Simulation summary

BiSbIBr5, nanosheet; DFT (PBE) (remark: doubtful: the cell and its end members may not have kept one structure); enthalpy of mixing from the two-dimensional end members BiSbI6 and BiSbBr6 of the same structure type 1.152 meV atom⁻¹
BiSbI5Br, nanosheet; MACE-MPA-0 (machine-learned potential) (remark: doubtful: the cell and its end members may not have kept one structure); enthalpy of mixing from the two-dimensional end members BiSbI6 and BiSbBr6 of the same structure type 3.010 meV atom⁻¹